First-principles data

- Zr6C2ON3 (space group C2/m): r²SCAN ε_2^inter(0.5 eV) 48, ε_2^inter(0.75 eV) 66, ε_2^inter(1 eV) 56, ε_2^inter(1.25 eV) 30, ε_2^inter(1.5 eV) 15, ε_2^inter(2 eV) 5.2